Compound, Space group, Case, Method, Remark, Calculated band gap [eV], observed
hexagonal PtAu, P6̄m2, -0.5% uniaxial strain along [0001], DFT-PBEsol, -, 0.00, "unstrained Au0.5Pt0.5 (alloy): band gap = 0 eV (metallic, no gap)"
PbSnO2, Pma2, -, HSE06@PBE, -, 2.27, -
Al5InP4As2, Cm, -, PBE0@PBE, -, 3.05, -
rhombohedral ordered PbHf₀.₅Zr₀.₅O₃, R3m, -, HSE06@PBE, -, 4.41, -
tetragonal Mg₂MnRhNi₄C₂, I4/mmm, -, DFT-PBEsol, not the ground state, 0.00, -
alpha-quartz GeO2, P3221, +2% biaxial strain in the (10-10) plane, DFT-PBE, -, 3.15, "unstrained GeO2 (hexagonal, quartz type, P3121): band gap = 6.6 eV"
orthorhombic ordered Cd₀.₅Zn₀.₅Se₀.₅Te₀.₅, Pmm2, +1% biaxial strain in the (001) plane, HSE06@PBE, -, 1.53, -
hexagonal ordered GaSe₀.₅S₀.₅, P6̄m2, -2.4% uniaxial strain along [11-20], HSE06@PBE, -, 1.93, -